First-principles data

LiIr2Si in Fm-3m, interstitial H by BEEF-vdW -> binding energy of one added H atom -1.00 eV, volume that one added H atom takes up 4.0 Å³, change of the cell's net moment with one H atom added 0.00 μB
TiTaC2 in I41/amd, interstitial H by revTPSS (remark: in a cell of 16 atoms) -> binding energy of one added H atom -1.66 eV, volume that one added H atom takes up 2.8 Å³
LiSi2N3 in Cc, interstitial H by DFT-r2SCAN -> binding energy of one added H atom -2.92 eV, volume that one added H atom takes up 2.8 Å³, change of the cell's net moment with one H atom added 1 μB
rhombohedral V8Sc12C19 in R3m, hydrogen interstitial defect (H_i) by DFT-r2SCAN -> binding energy of one added H atom 0.58 eV, volume that one added H atom takes up -0.2 Å³, change of the cell's net moment with one H atom added 0.54 μB
monoclinic Nb11HfN20 in Pm, hydrogen interstitial defect (H_i) by DFT-r2SCAN (remark: in a cell of 32 atoms) -> binding energy of one added H atom 1.55 eV, volume that one added H atom takes up 1.5 Å³
hexagonal ordered Zr0.5Ti0.5N in P63/mmc, hydrogen interstitial defect (H_i) by DFT-r2SCAN -> binding energy of one added H atom -0.98 eV, volume that one added H atom takes up 2.2 Å³, change of the cell's net moment with one H atom added 0.00 μB
tetragonal FeCr17Si36 in P4/mmm, hydrogen interstitial defect (H_i) by DFT-r2SCAN -> binding energy of one added H atom -1.41 eV, volume that one added H atom takes up 3.9 Å³, change of the cell's net moment with one H atom added 0.42 μB
tetragonal GaNi4Si7 in I41/a, hydrogen interstitial defect (H_i) by DFT-r2SCAN -> binding energy of one added H atom -1.64 eV, volume that one added H atom takes up 3.8 Å³, change of the cell's net moment with one H atom added 0.00 μB
BeAl2SnN4 in I-42m, interstitial H by DFT-r2SCAN -> binding energy of one added H atom -2.14 eV, volume that one added H atom takes up 7.6 Å³
PdAu17Al36 in P4/mmm, interstitial H by DFT-r2SCAN -> binding energy of one added H atom -0.65 eV, volume that one added H atom takes up 2.4 Å³, change of the cell's net moment with one H atom added 0.00 μB
MnZr(BO3)2 in R-3, interstitial H by r2SCAN+U -> binding energy of one added H atom -2.63 eV, volume that one added H atom takes up 7.3 Å³, change of the cell's net moment with one H atom added 1 μB
rhombohedral GdAlO3 (gadolinium aluminate) in R-3c, hydrogen interstitial defect (H_i) by DFT-r2SCAN -> binding energy of one added H atom -3.47 eV, volume that one added H atom takes up 4.9 Å³, change of the cell's net moment with one H atom added 1 μB
MoN2 in P-6m2, interstitial H by DFT-r2SCAN (remark: may include the filling of a band) -> binding energy of one added H atom -2.84 eV
rhombohedral Mg45ScY12 in R3m, hydrogen interstitial defect (H_i) by DFT-r2SCAN -> binding energy of one added H atom 0.85 eV, volume that one added H atom takes up 0.2 Å³, change of the cell's net moment with one H atom added -0.06 μB
tetragonal YTbSb2 in P4/mmm, hydrogen interstitial defect (H_i) by r2SCAN+rVV10 -> binding energy of one added H atom -0.98 eV, volume that one added H atom takes up 0.9 Å³
monoclinic Hf3N4 (hafnium(IV) nitride) in C2/m, hydrogen interstitial defect (H_i) by DFT-r2SCAN (remark: may include the filling of a band) -> binding energy of one added H atom -0.30 eV
rhombohedral Be3Ir5Si2 in R-3m, hydrogen interstitial defect (H_i) by DFT-r2SCAN -> binding energy of one added H atom -1.45 eV, volume that one added H atom takes up 3.2 Å³, change of the cell's net moment with one H atom added 0.00 μB
Ta3CrC4 in R-3m, interstitial H by DFT-r2SCAN (remark: in a cell of 24 atoms) -> binding energy of one added H atom -1.26 eV, volume that one added H atom takes up 3.3 Å³
tetragonal Sn2InAu2Mg in P-4m2, hydrogen interstitial defect (H_i) by DFT-r2SCAN -> binding energy of one added H atom -0.94 eV, volume that one added H atom takes up 8.1 Å³, change of the cell's net moment with one H atom added 0.00 μB
FeCoP2 in P21/m, interstitial H by DFT-r2SCAN -> binding energy of one added H atom -1.17 eV, volume that one added H atom takes up 2.6 Å³, change of the cell's net moment with one H atom added 0.11 μB
cubic Ga4Ni24FeSi3 in Pm-3m, hydrogen interstitial defect (H_i) by DFT-r2SCAN -> binding energy of one added H atom 0.15 eV, volume that one added H atom takes up 2.0 Å³, change of the cell's net moment with one H atom added -1.03 μB, net moment lost on adding one H atom 1.03 μB
CaLa8Pd6 in R-3, interstitial H by DFT-r2SCAN -> binding energy of one added H atom 0.92 eV, volume that one added H atom takes up -2.3 Å³, change of the cell's net moment with one H atom added 0.00 μB
Ta2NbN3 in P-62m, interstitial H by DFT-r2SCAN -> binding energy of one added H atom -0.94 eV, volume that one added H atom takes up 2.5 Å³, change of the cell's net moment with one H atom added 0.00 μB
Pt3InSn5 in Imm2, interstitial H by DFT-r2SCAN -> binding energy of one added H atom -1.03 eV, volume that one added H atom takes up 6.6 Å³
monoclinic BeIr2Si in P21, hydrogen interstitial defect (H_i) by DFT-r2SCAN -> binding energy of one added H atom -0.75 eV, volume that one added H atom takes up 3.8 Å³, change of the cell's net moment with one H atom added 0.00 μB
Y2MgSiO6 in P21/c, interstitial H by DFT-r2SCAN -> binding energy of one added H atom -3.35 eV, volume that one added H atom takes up 4.0 Å³, change of the cell's net moment with one H atom added 1 μB
trigonal BiRh3Mn2 in P-3m1, hydrogen interstitial defect (H_i) by DFT-r2SCAN -> binding energy of one added H atom -0.35 eV, volume that one added H atom takes up 1.3 Å³, change of the cell's net moment with one H atom added -4.06 μB, net moment lost on adding one H atom 4.06 μB
ReB3 in P-6m2, interstitial H by DFT-r2SCAN -> binding energy of one added H atom -1.70 eV, volume that one added H atom takes up 3.0 Å³, change of the cell's net moment with one H atom added 0.00 μB
rhombohedral ordered In0.5Al1.5O3 in R3, hydrogen interstitial defect (H_i) by DFT-r2SCAN (remark: may include the filling of a band) -> binding energy of one added H atom -3.13 eV
rhombohedral Mo6LaTe8 in R-3, hydrogen interstitial defect (H_i) by DFT-r2SCAN -> binding energy of one added H atom 0.06 eV, volume that one added H atom takes up 0.9 Å³, change of the cell's net moment with one H atom added 0.00 μB
tetragonal CdPb4Te5 in I4/m, hydrogen interstitial defect (H_i) by r2SCAN+rVV10 (remark: may include the filling of a band) -> binding energy of one added H atom -1.07 eV
tetragonal SnMgCu2Te4 in I-42m, hydrogen interstitial defect (H_i) by r2SCAN+rVV10 (remark: may include the filling of a band) -> binding energy of one added H atom -1.32 eV